Calculated properties

## Te4ThTl4 (space group C2/m, No. 12)
r2SCAN shifted to the HSE06 gap+SOC results
refractive index at 589 nm (at 13° from a): 4.52
refractive index at 589 nm (at 17° from c): 4.62
refractive index at 589 nm (along b): 4.59

## C4H6PtS6 (space group P21/c, No. 14)
r2SCAN+rVV10 results
formation energy: -0.09 eV/atom

## olivine-type sodium tetrachlorozincate
r2SCAN meta-GGA results
field gradient Vzz (Zn): -1.66 ×10²¹ V/m²
field gradient's asymmetry (Zn): 0.37
quadrupole coupling size (Zn): 4.89 MHz
highest NQR line (Zn): 1.43 MHz

## Ca6MoO8 (space group I4/mmm)
r2SCAN+U results
largest spin moment within a sphere: 1.12 μB

## K2O6PaTa (space group P4mm, No. 99)
r2SCAN shifted to the HSE06 gap results
refractive index at long wavelengths: 1.95
electronic permittivity: 3.80
refractive index at 589 nm: 1.99
birefringence at long wavelengths: 0.012
birefringence at 589 nm: 0.016
Abbe number: 35

## Ag2Pd3Se2 (space group C2/m, No. 12)
r2SCAN meta-GGA results
field gradient Vzz (Ag): -1.75 ×10²¹ V/m²
field gradient's asymmetry (Ag): 0.74
field gradient Vzz (Se): 9.50 ×10²¹ V/m²
field gradient's asymmetry (Se): 0.13

## As4CoMn3 (space group P2/m, No. 10)
r2SCAN meta-GGA results
net magnetic moment: 1.48 μB/atom

## Bi2KRb2 (space group C2/c, No. 15)
r2SCAN+rVV10 results
formation energy: -0.46 eV/atom

## FrHPd (space group Cmcm, No. 63)
r2SCAN+SOC results
valence spin splitting: 0.00 meV
valence spin splitting coefficient α: 0.00 eV Å
conduction spin splitting: 0.00 meV
conduction spin splitting coefficient α: 0.00 eV Å

## CeOS2Sb (space group P21/m, No. 11)
r2SCAN+rVV10 results
theoretical band gap with spin-orbit coupling: 0.00 eV

## Na4Mn3TaS8 (space group R-3m)
r2SCAN meta-GGA results
site moments (Ta): 0.07 μB

## ZrS2Cl2 (space group C2/m)
r2SCAN+rVV10 results
mean electron effective mass: 2.90 m_e

## AuGa4Pd3Y2 (space group P-4m2, No. 115)
r2SCAN meta-GGA results
remark: metallic, and in good metals electrons carry most of the heat
bulk over shear modulus: 5.78
longitudinal sound speed: 4.04 km/s
transverse sound speed: 1.52 km/s
mean sound speed: 1.72 km/s
Debye temperature: 193 K
minimum lattice thermal conductivity: 0.56 W/(m K)

## AuS4Ta2 (space group Imm2, No. 44)
r2SCAN meta-GGA results
elastic constant (C11): 150 GPa
elastic constant (C12): 34.1 GPa
elastic constant (C13): 30.1 GPa
elastic constant (C22): 189 GPa
elastic constant (C23): 28.3 GPa
elastic constant (C33): 148 GPa

## C14H17N3O3 (space group P-1, No. 2)
r2SCAN+rVV10 results
electrons per atom (filled shells, N 2p): 2.8
band centre from the valence band top (filled shells, N 2p): -5.56 eV

## Sc3ZrC2S2 (space group P3m1)
r2SCAN meta-GGA results
absorption of a small sphere in water (400 to 700 nm): 12 μm²/μm³
absorption of a small sphere in water (700 to 1350 nm): 6.6 μm²/μm³

## Ag2As2Cs3Na (space group Pm, No. 6)
r2SCAN+rVV10 shifted to the HSE06 gap results
theoretical onset above band gap: 0.20 eV
onset of direct absorption at 10 per μm: 2.08 eV
direct absorption at 589 nm: 11 per μm
efficiency of an ideal solar cell 0.5 μm thick by direct absorption: 26.3 %

## Y3Cu2Zn (space group P-3m1)
r2SCAN meta-GGA results
wavelength (dip in reflectance): 430 nm
reflectance (dip in reflectance): 35 %

## CaGaPd4Zn2 (space group R-3m, No. 166)
r2SCAN meta-GGA results
states at the Fermi level: 0.44 per eV per atom

## Cl6RbYZn (space group P-31c, No. 163)
r2SCAN+rVV10 shifted to the HSE06 gap results
refractive index at long wavelengths: 1.67
electronic permittivity: 2.79
refractive index at 589 nm: 1.70
birefringence at long wavelengths: 0.020
birefringence at 589 nm: 0.022
Abbe number: 41

## ThSe3 (thorium triselenide) (space group P21/m, No. 11)
r2SCAN+rVV10 shifted to the HSE06 gap results
refractive index at long wavelengths: 2.60
electronic permittivity: 6.76
refractive index at 589 nm: 2.79
birefringence at long wavelengths: 0.376
birefringence at 589 nm: 0.481
onset of direct absorption at 1 per μm: 2.51 eV

## Ag4MgZn8 (space group Pmm2, No. 25)
r2SCAN meta-GGA results
resistivity times mean free path along worst axis: 15.4 ×10⁻¹⁶ Ω m²

## MgNiZr (space group Cmcm, No. 63)
r2SCAN meta-GGA results
width of hyperbolic range: 0.00 eV
mean interband ε2 from 800 to 2500 nm: 38

## I6STl2 (space group Fm-3m, No. 225)
r2SCAN+rVV10 shifted to the HSE06 gap results
refractive index at long wavelengths: 3.28
electronic permittivity: 10.8
refractive index at 589 nm: 3.44
onset of direct absorption at 1 per μm: 1.15 eV
theoretical onset above band gap: 0.41 eV
onset of direct absorption at 10 per μm: 1.52 eV

## Au6PdZn8 (space group R-3, No. 148)
r2SCAN meta-GGA results
electrons per atom (filled shells, Pd 4d): 9.6
band centre from the Fermi level (filled shells, Pd 4d): -2.41 eV
electrons per atom (filled shells, Au 5d): 9.8
band centre from the Fermi level (filled shells, Au 5d): -5.06 eV
electrons per atom (filled shells, Zn 3d): 10
band centre from the Fermi level (filled shells, Zn 3d): -7.50 eV

## La3Sn4Sr2 (space group P21/c, No. 14), 119Sn Mössbauer parameters
r2SCAN meta-GGA results
mean isomer shift against CaSnO3 or SnO2: 1.93 mm/s

## CoF4Fe (space group Pnc2, No. 30)
r2SCAN+U results
formation energy: -2.43 eV/atom

## Dy7Ir2Te2 (space group Imm2, No. 44)
r2SCAN meta-GGA results
unscreened plasma energy of free electrons: 1.38 eV
least unscreened plasma energy over polarisations: 0.86 eV
lowest plasmon: 15.00 eV
sunlight absorbed by an opaque piece: 51 %
daylight through a 10 nm film: 41 %
width of hyperbolic range: 0.00 eV

## Y2MgCu4Ga3 (space group P-4m2)
r2SCAN meta-GGA results
remark: metallic, and in good metals electrons carry most of the heat
bulk over shear modulus: 3.27
longitudinal sound speed: 4.51 km/s
transverse sound speed: 2.10 km/s
mean sound speed: 2.37 km/s
Debye temperature: 272 K
minimum lattice thermal conductivity: 0.72 W/(m K)

## AlMg14Zn (space group P4/mmm, No. 123)
r2SCAN meta-GGA results
unscreened plasma energy of free electrons: 7.18 eV
least unscreened plasma energy over polarisations: 7.08 eV
lowest plasmon: 11.28 eV
plasmonic quality −ε1/ε2 at 633 nm: 3.1
sunlight absorbed by an opaque piece: 10 %
daylight through a 10 nm film: 22 %

## IrRu2 (space group C2/m, No. 12)
r2SCAN meta-GGA results
mean Bader charge (Ru): 0.15 e
mean Bader charge (Ir): -0.30 e

## Cu3LaSi (space group I4mm, No. 107)
r2SCAN meta-GGA results
states at the Fermi level per eV per atom of its element (La 5d): 1.18
states at the Fermi level per eV per atom of its element (La 4f): 0.081
states at the Fermi level per eV per atom of its element (Cu 3d): 0.11
states at the Fermi level per eV per atom of its element (Si 3p): 0.55